DFT-r2SCAN run on BaSrPt2Al12 (I4/mmm) finished: theoretical density = 4.807 g/cm3, average nearest-neighbor distance = 2.687 Å, cell length a = 6.171 Å, unit-cell parameter c = 17.03 Å, mean separation ⟨d⟩ between barium and its 16 closest neighbors = 3.485 Å, mean separation ⟨d⟩ between strontium and its 16 closest neighbors = 3.483 Å
MACE-MPA-0 (machine-learned potential) run on Ca3YAu4 (Im-3m), neutral Au-on-Ca antisite, 32-atom cell, from the pure elements finished: formation energy = 1.02 eV
WC run on CdCaCs2I6, (10-10) surface slab, ~7 Å thick finished: electron affinity = 2.79 eV
DFT (LDA) run on anti-ReO3-type trisodium nitride, neutral vacant Na site, 32-atom simulation cell, N-rich chemical potentials finished: formation energy = 2.07 eV
DFT-r2SCAN run on Fe2CoSnN (P4/mmm), neutral Co-on-Sn antisite, 30-atom cell, from the pure elements finished: formation energy = -0.40 eV
DFT-PBEsol run on Hf4CuZn (P4/mmm), (110) surface, 8.9 Å film finished: mean density of states in a window of roughly ±0.2 eV centred on E_F = 1.095 states/eV per atom
DFT (LDA) run on ordered Cd0.6Zn0.4S(100) surface (Imm2), 4.0 Å thick finished: ionization potential (IP) = 6.13 eV
DFT-r2SCAN run on ZrNi4In (F-43m), Au substituting for Ni, 1 in 16 finished: cell length a = 6.922 Å, mean dopant–neighbour distance over the 6 closest atoms = 2.535 Å, relative change in volume per atom = 2.677 %
r²SCAN+SOC run on Sc4Rh2PdZn (R-3m), Ti substituting for Sc (next to 1 Pd, 4 Rh and 3 Zn), 1 in 16 finished: mean density of states in a window of roughly ±0.4 eV centred on E_F = 0.586 states/eV per atom
DFT-HSE06 run on ScSbSeTe2, Br substituting for Se in a sheet, 1/4 substitution (remark: doubtful: it includes the strain energy of another functional's geometry) finished: substitution energy = 0.80 eV
DFT-r2SCAN run on Ge10Si5C (Pm), neutral vacant Ge site (site 6 of 10), calculated in a cell of 64 atoms finished: mean density of states in a window of roughly ±0.4 eV centred on E_F = 0.116 states/eV per atom
DFT-PBEsol run on Al4Pd5Ta (P4/mmm) finished: mean density of states in a window of roughly ±0.2 eV centred on E_F = 0.441 states/eV per atom, arithmetic mean of the Voigt and Reuss shear moduli = 66.31 GPa, E_VRH = 177.5 GPa, elastic tensor component C11 = 245.8 GPa, elastic tensor component C12 = 137.8 GPa, elastic tensor component C13 = 164.1 GPa